Calculated properties

## gas-phase protolysis SiH(N(CH3)2)3 + HBr → SiBr(N(CH3)2)3 + H2
ωB97M-V//ωB97X-D3(BJ) results
Eckart tunnelling factor κ at 100 °C for the highest TS: 1.1
Eckart tunnelling factor κ at 200 °C for the highest TS: 1.1
Eckart tunnelling factor κ at 300 °C for the highest TS: 1.1
Eckart tunnelling factor κ at 400 °C for the highest TS: 1

## gas-phase reaction SiHCl<sub>2</sub>OH + H<sub>2</sub>O → SiHCl(OH)<sub>2</sub> + HCl
ωB97M-V//ωB97X-D3(BJ) results
Eckart tunnelling factor κ at 100 °C for the highest TS: 1
Eckart tunnelling factor κ at 200 °C for the highest TS: 1
Eckart tunnelling factor κ at 300 °C for the highest TS: 1
Eckart tunnelling factor κ at 400 °C for the highest TS: 1

## abstraction reaction NH<sub>2</sub> + Cu(acac)2 → NH<sub>3</sub> + Cu(CH<sub>3</sub>C(O)CHC(CH<sub>2</sub>)O)(acac) (gas phase), acac: acetylacetonate
ωB97M-V//ωB97X-D3(BJ) results
Eckart tunnelling factor κ at 100 °C for the highest TS: 9
Eckart tunnelling factor κ at 200 °C for the highest TS: 3.8
Eckart tunnelling factor κ at 300 °C for the highest TS: 2.5
Eckart tunnelling factor κ at 400 °C for the highest TS: 1.9

## gas-phase reaction BCl<sub>3</sub> + (CH<sub>3</sub>)<sub>3</sub>CNH<sub>2</sub> → BCl<sub>2</sub>NHC(CH<sub>3</sub>)<sub>3</sub> + HCl
ωB97M-V//ωB97X-D3(BJ) results
Eckart tunnelling factor κ at 100 °C for the highest TS: 1.1
Eckart tunnelling factor κ at 200 °C for the highest TS: 1.1
Eckart tunnelling factor κ at 300 °C for the highest TS: 1
Eckart tunnelling factor κ at 400 °C for the highest TS: 1

## gas-phase oxidative addition of SiH<sub>2</sub>Cl<sub>2</sub> to Pt(CH<sub>3</sub>)<sub>2</sub>(CO)<sub>2</sub> to form PtH(SiHCl<sub>2</sub>)(CH<sub>3</sub>)<sub>2</sub>(CO)<sub>2</sub>
ωB97M-V//ωB97X-D3(BJ) results
Eckart tunnelling factor κ at 100 °C for the highest TS: 1
Eckart tunnelling factor κ at 200 °C for the highest TS: 1
Eckart tunnelling factor κ at 300 °C for the highest TS: 1
Eckart tunnelling factor κ at 400 °C for the highest TS: 1

## gas-phase reaction Ti(CH<sub>3</sub>)Cl<sub>3</sub> + H<sub>2</sub>O<sub>2</sub> → Ti(CH<sub>3</sub>)(OOH)Cl<sub>2</sub> + HCl
ωB97M-V//ωB97X-D3(BJ) results
Eckart tunnelling factor κ at 100 °C for the highest TS: 1.2
Eckart tunnelling factor κ at 200 °C for the highest TS: 1.1
Eckart tunnelling factor κ at 300 °C for the highest TS: 1.1
Eckart tunnelling factor κ at 400 °C for the highest TS: 1.1

## gas-phase formation of Re(CH<sub>3</sub>)Cl<sub>4</sub> and Al(CH<sub>3</sub>)<sub>2</sub>Cl from ReCl<sub>5</sub> and Al(CH<sub>3</sub>)<sub>3</sub> via ligand exchange
ωB97M-V//ωB97X-D3(BJ) results
Eckart tunnelling factor κ at 100 °C for the highest TS: 1
Eckart tunnelling factor κ at 200 °C for the highest TS: 1
Eckart tunnelling factor κ at 300 °C for the highest TS: 1
Eckart tunnelling factor κ at 400 °C for the highest TS: 1

## gas-phase abstraction Ti(CH3CH(CH3)O)4 + CH3 → Ti(CH3CH(CH3)O)3(CH3C(CH3)O) + CH4
ωB97M-V//ωB97X-D3(BJ) results
Eckart tunnelling factor κ at 100 °C for the highest TS: 3.6
Eckart tunnelling factor κ at 200 °C for the highest TS: 2.2
Eckart tunnelling factor κ at 300 °C for the highest TS: 1.7
Eckart tunnelling factor κ at 400 °C for the highest TS: 1.5

## gas-phase ligand exchange Ru(CH3)Cp(CO)2 + AlCl3 → RuCpCl(CO)2 + Al(CH3)Cl2
ωB97M-V//ωB97X-D3(BJ) results
Eckart tunnelling factor κ at 100 °C for the highest TS: 1
Eckart tunnelling factor κ at 200 °C for the highest TS: 1
Eckart tunnelling factor κ at 300 °C for the highest TS: 1
Eckart tunnelling factor κ at 400 °C for the highest TS: 1

## the gas-phase ligand exchange SnH3(CH3) + SiH4 → SnH4 + SiH3CH3
ωB97M-V//ωB97X-D3(BJ) results
Eckart tunnelling factor κ at 100 °C for the highest TS: 1.2
Eckart tunnelling factor κ at 200 °C for the highest TS: 1.1
Eckart tunnelling factor κ at 300 °C for the highest TS: 1.1
Eckart tunnelling factor κ at 400 °C for the highest TS: 1.1

## gas-phase formation of Mo(CH<sub>3</sub>)F<sub>5</sub> and Ga(CH<sub>3</sub>)<sub>2</sub>F from MoF<sub>6</sub> and Ga(CH<sub>3</sub>)<sub>3</sub> via ligand exchange
ωB97M-V//ωB97X-D3(BJ) (ωB97X-V for some structures) results
Eckart tunnelling factor κ at 100 °C for the highest TS: 1
Eckart tunnelling factor κ at 200 °C for the highest TS: 1
Eckart tunnelling factor κ at 300 °C for the highest TS: 1
Eckart tunnelling factor κ at 400 °C for the highest TS: 1

## the gas-phase protolysis Pt(CH3O)Cl(CO)2 + CH3OH → Pt(CH3O)2(CO)2 + HCl
ωB97M-V//ωB97X-D3(BJ) results
Eckart tunnelling factor κ at 100 °C for the highest TS: 1
Eckart tunnelling factor κ at 200 °C for the highest TS: 1
Eckart tunnelling factor κ at 300 °C for the highest TS: 1
Eckart tunnelling factor κ at 400 °C for the highest TS: 1

## the gas-phase ligand exchange SiH(OCH3)3 + SiH4 → SiH2(OCH3)2 + SiH3OCH3
ωB97M-V//ωB97X-D3(BJ) results
Eckart tunnelling factor κ at 100 °C for the highest TS: 1
Eckart tunnelling factor κ at 200 °C for the highest TS: 1
Eckart tunnelling factor κ at 300 °C for the highest TS: 1
Eckart tunnelling factor κ at 400 °C for the highest TS: 1

## gas-phase oxidative addition of Si<sub>2</sub>H<sub>6</sub> to RhH(CO)<sub>3</sub> to form RhH(SiH<sub>3</sub>)<sub>2</sub>(CO)<sub>3</sub>
ωB97M-V//ωB97X-D3(BJ) results
Eckart tunnelling factor κ at 100 °C for the highest TS: 1
Eckart tunnelling factor κ at 200 °C for the highest TS: 1
Eckart tunnelling factor κ at 300 °C for the highest TS: 1
Eckart tunnelling factor κ at 400 °C for the highest TS: 1

## reaction InF<sub>3</sub>(g) + SiH<sub>2</sub>Cl<sub>2</sub>(g) → In(SiHCl<sub>2</sub>)F<sub>2</sub>(g) + HF(g)
ωB97M-V//ωB97X-D3(BJ) results
Eckart tunnelling factor κ at 100 °C for the highest TS: 1.3
Eckart tunnelling factor κ at 200 °C for the highest TS: 1.2
Eckart tunnelling factor κ at 300 °C for the highest TS: 1.1
Eckart tunnelling factor κ at 400 °C for the highest TS: 1.1

## gas-phase formation of SiH<sub>2</sub>F<sub>2</sub> and BH<sub>2</sub>F from SiHF<sub>3</sub> and BH<sub>3</sub> via ligand exchange
ωB97M-V//ωB97X-D3(BJ) results
Eckart tunnelling factor κ at 100 °C for the highest TS: 1
Eckart tunnelling factor κ at 200 °C for the highest TS: 1
Eckart tunnelling factor κ at 300 °C for the highest TS: 1
Eckart tunnelling factor κ at 400 °C for the highest TS: 1

## gas-phase formation of B(CH<sub>3</sub>)<sub>3</sub> and Al(CH<sub>3</sub>)<sub>2</sub>Cl from BCl(CH<sub>3</sub>)<sub>2</sub> and Al(CH<sub>3</sub>)<sub>3</sub> via ligand exchange
ωB97M-V//ωB97X-D3(BJ) results
Eckart tunnelling factor κ at 100 °C for the highest TS: 1
Eckart tunnelling factor κ at 200 °C for the highest TS: 1
Eckart tunnelling factor κ at 300 °C for the highest TS: 1
Eckart tunnelling factor κ at 400 °C for the highest TS: 1

## gas-phase oxidative addition of Si<sub>2</sub>H<sub>6</sub> to IrH(CO)<sub>3</sub> to form IrH(SiH<sub>3</sub>)<sub>2</sub>(CO)<sub>3</sub>
ωB97M-V//ωB97X-D3(BJ) results
Eckart tunnelling factor κ at 100 °C for the highest TS: 1
Eckart tunnelling factor κ at 200 °C for the highest TS: 1
Eckart tunnelling factor κ at 300 °C for the highest TS: 1
Eckart tunnelling factor κ at 400 °C for the highest TS: 1

## the gas-phase protolysis SiH3N(CH3)2 + CH3SH → SiH3SCH3 + HN(CH3)2
ωB97M-V//ωB97X-D3(BJ) results
Eckart tunnelling factor κ at 100 °C for the highest TS: 1.2
Eckart tunnelling factor κ at 200 °C for the highest TS: 1.1
Eckart tunnelling factor κ at 300 °C for the highest TS: 1.1
Eckart tunnelling factor κ at 400 °C for the highest TS: 1.1

## the gas-phase insertion Ta(CH3)3Cl2 + GeH2 → Ta(GeH2CH3)(CH3)2Cl2
ωB97M-V//ωB97X-D3(BJ) results
Eckart tunnelling factor κ at 100 °C for the highest TS: 1
Eckart tunnelling factor κ at 200 °C for the highest TS: 1
Eckart tunnelling factor κ at 300 °C for the highest TS: 1
Eckart tunnelling factor κ at 400 °C for the highest TS: 1

## gas-phase silylation Cu(dmap)2 + Si2H6 → Cu(SiH3)(dmap) + SiH3OCH(CH2N(CH3)2)(CH3), dmap: 1-dimethylamino-2-propoxide
ωB97M-V//ωB97X-D3(BJ) results
Eckart tunnelling factor κ at 100 °C for the highest TS: 1
Eckart tunnelling factor κ at 200 °C for the highest TS: 1
Eckart tunnelling factor κ at 300 °C for the highest TS: 1
Eckart tunnelling factor κ at 400 °C for the highest TS: 1

## gas-phase reaction TaBr<sub>2</sub>I<sub>3</sub> + HI → TaBrI<sub>4</sub> + HBr
ωB97M-V//ωB97X-D3(BJ) results
Eckart tunnelling factor κ at 100 °C for the highest TS: 1.2
Eckart tunnelling factor κ at 200 °C for the highest TS: 1.1
Eckart tunnelling factor κ at 300 °C for the highest TS: 1.1
Eckart tunnelling factor κ at 400 °C for the highest TS: 1.1

## gas-phase formation of TiBr<sub>3</sub>Cl and TiBrCl<sub>3</sub> from TiBr<sub>4</sub> and TiCl<sub>4</sub> via ligand exchange
ωB97M-V//ωB97X-D3(BJ) results
Eckart tunnelling factor κ at 100 °C for the highest TS: 1
Eckart tunnelling factor κ at 200 °C for the highest TS: 1
Eckart tunnelling factor κ at 300 °C for the highest TS: 1
Eckart tunnelling factor κ at 400 °C for the highest TS: 1

## gas-phase formation of WH<sub>2</sub>(CH<sub>3</sub>)<sub>4</sub> and SiH<sub>3</sub>CH<sub>3</sub> from WH(CH<sub>3</sub>)<sub>5</sub> and SiH<sub>4</sub> via ligand exchange
ωB97M-V//ωB97X-D3(BJ) results
Eckart tunnelling factor κ at 100 °C for the highest TS: 1
Eckart tunnelling factor κ at 200 °C for the highest TS: 1
Eckart tunnelling factor κ at 300 °C for the highest TS: 1
Eckart tunnelling factor κ at 400 °C for the highest TS: 1